Simulation summary

With r2SCAN, we obtain for cubic SiC (3C, F-43m) with 6.25% of the carbon atoms replaced by nitrogen (3.0×10²¹ cm⁻³) (periodic array of neutral dopants, at the undoped r2SCAN lattice, no spin-orbit coupling) (remark: the same calculation in HSE06 missed its lab check) a calculated ΔEg on doping (host-like band edges) of 0.034 eV.

Calculations on cubic SiC (3C, F-43m) with 3.7% of the carbon atoms replaced by indium (1.8×10²¹ cm⁻³) (periodic array of neutral dopants, at the undoped r2SCAN lattice, no spin-orbit coupling) with TASK on r²SCAN geometries (remark: not checked against measurements) yield a calculated ΔEg on doping (host-like band edges) of 0.247 eV.

Calculations on Si-site-doped SiGe (F-43m) with 2.2×10²⁰ N atoms per cm³ (0.926% of that sublattice) (ordered alloy, periodic array of neutral dopants, at the undoped r2SCAN lattice, no spin-orbit coupling) with LAK on r²SCAN geometries (remark: not checked against measurements; other states lie between the host-like edges) yield a calculated ΔEg on doping (host-like band edges) of 0.030 eV.

With HSE06 on r²SCAN geometries, we obtain for As-site-doped GaAs (F-43m) with 8.1×10²⁰ Si atoms per cm³ (3.7% of that sublattice) (periodic array of neutral dopants, at the undoped r2SCAN lattice, no spin-orbit coupling) (remark: this method missed its lab check) a calculated ΔEg on doping (host-like band edges) of -0.070 eV.